crystal; case; method; remark; result
one N atom on free-standing monolayer h-BN with a four-atom hole (one N and its three neighbours) whose 6 rim atoms each carry one H; where it lands; r²SCAN+rVV10; bonds of the sheet break open; total spin magnetic moment 1 Bohr magnetons
F on N's site with added H near the interface of Al2O3 on GaN(0001); 0.4 Å into the GaN from interface 1, the Ga face, (0001), of GaN against Al2O3; HSE06; one site in one model; total spin magnetisation in charge state +3 0.00 Bohr magnetons
C_Si near the SiO2/Si3N4 interface; 1.8 Å into the amorphous SiO2 from interface 2, at a site bonded to 1 N + 3 O; HSE06; "one site in one model; its depth differs with its charge"; "total spin magnetisation in charge state -2 0.00 Bohr magnetons; d(C–N), shortest bond of the C atom, q = -2 1.150 Å; Q(C) from IAO analysis, charge state -2 -0.14 e"
vacancy on the Si site near the interface of SiO2 on the polar faces of 4H-polytype SiC, model 3; 5.8 Å into the 4H-SiC from interface 1, the Si face, (0001), of 4H-SiC against SiO2, at a site bonded to 4 C; HSE06; "one site in one model; the defect moves or rebonds away from this site"; "total spin magnetisation in charge state 0 2 Bohr magnetons; minimum C–C distance across the vacancy (q = 0) 1.54 Å; largest Hirshfeld atomic magnetic moment, on C, in charge state 0 0.48 Bohr magnetons"
Si vacancy near the Si2N2O/Si(001) interface; 7.8 Å into the Si from interface 1, at a site bonded to 4 Si; HSE06; one site in one model; "total spin magnetisation in charge state +2 0.00 Bohr magnetons; minimum Si–Si distance across the vacancy (q = +2) 3.05 Å"
oxygen vacancy near the a-La2O3/a-HfO2 interface; 2.3 Å into the amorphous La2O3 from interface 1, at a site bonded to 4 La; HSE06; one site in one model; "total spin magnetisation in charge state +1 1 Bohr magnetons; minimum La–La distance across the vacancy (q = +1) 3.62 Å; largest Hirshfeld atomic magnetic moment, on La, in charge state +1 0.19 Bohr magnetons"
an O vacancy with added H near the interface of amorphous SiO2 on amorphous InGaZnO4; 3.1 Å into the amorphous InGaZnO4 from interface 2; HSE06; "one site in one model; the passivant doesn't stay bonded at the defect; its depth differs with its charge"; "total spin magnetisation in charge state +2 1 Bohr magnetons; d(H–O), shortest bond of the H atom, q = +2 0.984 Å; Q(H) from IAO analysis, charge state +2 0.36 e; largest Hirshfeld atomic magnetic moment, on In, in charge state +2 0.35 Bohr magnetons"
V_O with added N near the a-ZrO2/a-Al2O3 interface; 0.1 Å into the amorphous Al2O3 from interface 1; HSE06; "one site in one model; the passivant doesn't stay bonded at the defect; its depth differs with its charge"; "total spin magnetisation in charge state +5 0.00 Bohr magnetons; d(N–O), shortest bond of the N atom, q = +5 1.235 Å; Q(N) from IAO analysis, charge state +5 0.39 e"
Ge vacancy with added H near the interface of pseudomorphic Si0.5Ge0.5 on Si(001); 3.5 Å into the Si0.5Ge0.5 from interface 1; HSE06; one site in one model; "total spin magnetisation in charge state -2 1 Bohr magnetons; d(H–Si), shortest bond of the H atom, q = -2 1.486 Å; Q(H) from IAO analysis, charge state -2 -0.07 e; largest Hirshfeld atomic magnetic moment, on Si, in charge state -2 0.20 Bohr magnetons"
Ge vacancy near the SiO2/Ge(001) interface; 2.0 Å into the Ge from interface 1, at a site bonded to 4 Ge; HSE06; one site in one model; "total spin magnetisation in charge state -4 0.00 Bohr magnetons; minimum Ge–Ge distance across the vacancy (q = -4) 3.08 Å; largest Hirshfeld atomic magnetic moment, on Ge, in charge state -4 -0.05 Bohr magnetons"
interstitial oxygen near the interface of a HfO2/SiO2 stack on Si0.5Ge0.5(001) strained to the Si lattice; 0.1 Å into the amorphous SiO2 from interface 1, the upper (001) face of Si0.5Ge0.5 against SiO2, bonded to 2 Si at charge 0, bonded to 2 Si at charge -2; HSE06; "one site in one model; the defect moves or rebonds away from this site"; "total spin magnetisation in charge state -1 1 Bohr magnetons; d(O–Si), shortest bond of the O atom, q = -1 1.627 Å; Q(O) from IAO analysis, charge state -1 -0.90 e; largest Hirshfeld atomic magnetic moment, on Ge, in charge state -1 0.20 Bohr magnetons"
B/1H-MoS2 (one B atom, pristine free-standing monolayer); where it lands; HSE06-D3(BJ) on r²SCAN+rVV10 geometries; bonds of the sheet break open; "total spin magnetic moment 1 Bohr magnetons; calculated E_gap(Γ) for a sheet supercell of 81 atoms 1.45 eV"